Calculated properties

DFT (LDA) predicts that the point defect $\mathrm{Te_{Se}}^{×}$ in ordered ZnSe$_{0.5}$Te$_{0.5}$ in R3m (28-atom simulation cell, with respect to the elemental phases) (remark: doubtful: it includes the strain energy of another functional's geometry) has a formation energy E$_f$ of 0.29 eV.
DFT-PBEsol predicts that the point defect $\mathrm{O_{i}}^{×}$ in rock salt zirconium(III) nitride in Fm$\bar{3}$m (supercell of 32 atoms, under zirconium-rich conditions) (remark: doubtful: it includes the strain energy of another functional's geometry) has a formation energy E$_f$ of -0.65 eV.
PBE+D3 gives the point defect $\mathrm{V_{Sb}}^{×}$ in cubic gallium(III) antimonide (supercell of 32 atoms, under gallium-rich conditions) (remark: doubtful) a formation energy E$_f$ of 2.48 eV.
DFT (r2SCAN) predicts that the point defect $\mathrm{Li_{i}}^{×}$ in rock salt stannous telluride in Fm$\bar{3}$m (supercell of 32 atoms, under tin-rich conditions) (remark: doubtful) has a formation energy E$_f$ of -0.48 eV.
DFT-PBEsol gives the point defect $\mathrm{V_{Ga}}^{×}$ (site 1 of 2) in ordered In$_{0.5}$GaAl$_{0.5}$O$_3$ in R3 (40-atom simulation cell, with respect to the elemental phases) a formation energy E$_f$ of 8.83 eV.
DFT (LDA) gives the point defect $\mathrm{V_{Hf}}^{×}$ in hafnium(IV) oxide (HfO$_2$) in P4$_2$/nmc (biaxially strained by +1% in the (001) plane, supercell of 24 atoms, hafnium-rich) (remark: doubtful: it includes the strain energy of another functional's geometry) a formation energy E$_f$ of 17.49 eV.
optB88-vdW predicts that a neutral As vacancy in CoCdAs in P4/nmm (24-atom cell, from the pure elements) (remark: doubtful: it includes the strain energy of another functional's geometry) has a formation energy E$_f$ of 0.89 eV.
DFT-PBE gives the point defect $\mathrm{V_{Co}}^{×}$ (4-fold site) in spinel cobaltosic oxide (supercell of 28 atoms, under cobalt-rich conditions) (remark: doubtful) a formation energy E$_f$ of 1.65 eV.
SevenNet-l3i5 (machine-learned potential) predicts that the point defect $\mathrm{Ga_{As}}^{×}$ (site 2 of 6) in In$_3$GaAl$_2$As$_6$ in P3m1 (36-atom simulation cell, with respect to the elemental phases) has a formation energy E$_f$ of 1.56 eV.
MACE-MPA-0 (machine-learned potential) gives the point defect $\mathrm{V_{Si}}^{×}$ (site 1 of 4) in Ca$_3$LaSi$_8$ in P$\bar{4}$m2 (24-atom simulation cell, with respect to the elemental phases) a formation energy E$_f$ of 0.29 eV.
r2SCAN+rVV10 gives the point defect $\mathrm{V_{Al}}^{×}$ (site 2 of 2) in ordered Ga$_{0.5}$Al$_{1.5}$O$_3$ in R$\bar{3}$ (40-atom simulation cell, with respect to the elemental phases) (remark: doubtful: it includes the strain energy of another functional's geometry) a formation energy E$_f$ of 11.85 eV.
PET-MAD-S 1.6 (machine-learned potential) predicts that the point defect $\mathrm{V_{N}}^{×}$ (site 2 of 2) in Ga$_4$N$_2$PAs in P3m1 (32-atom simulation cell, with respect to the elemental phases) has a formation energy E$_f$ of 2.23 eV.
MACE-MPA-0 (machine-learned potential) gives the point defect $\mathrm{V_{N}}^{×}$ in Ba$_3$N in P$\bar{3}$1m (supercell of 24 atoms, under barium-rich conditions) a formation energy E$_f$ of 0.46 eV.
DFT-PBE gives a neutral N vacancy (next to 2 Ge and 1 Si) in Ge3Si3N8 in R3 (28-atom cell, from the pure elements) (remark: doubtful) a formation energy E$_f$ of 3.06 eV.
DFT-PBEsol gives the point defect $\mathrm{V_{Mg}}^{×}$ in elemental magnesium (Mg) in Fm$\bar{3}$m (36-atom simulation cell, with respect to the elemental phases) a formation energy E$_f$ of 0.90 eV. Measurements on Mg (P63/mmc) find a vacancy formation energy of 0.874 eV.
r2SCAN+D3(BJ) gives the point defect $\mathrm{V_{S}}^{×}$ (site 4 of 4) in ordered In$_{0.25}$Ga$_{0.75}$S in P3m1 (32-atom simulation cell, with respect to the elemental phases) a formation energy E$_f$ of 3.57 eV.